At the DFT (PBEsol) level, NbPSe (P4/nmm, No. 129) (constrained to the UPSe lattice) shows a mean distance to the nearest neighbour of 2.705 Å and a mean distance from the Nb site to its 9 nearest neighbours of 2.837 Å.